Computed values

Crystal & Space group & Functional & Result \\
\hline
RhPdCuSb & F$\bar{4}$3m, No. 216 & r²SCAN & interband contribution to ε$_{2}$ at 3 eV 9.7; interband contribution to ε$_{2}$ at 5 eV 7.6 \\
Pd$_{2}$PtZn$_{9}$ & P$\bar{1}$, No. 2 & r²SCAN & average net Bader charge per Pd atom -0.58 e; average net Bader charge per Pt atom -0.99 e; average net Bader charge per Zn atom 0.24 e \\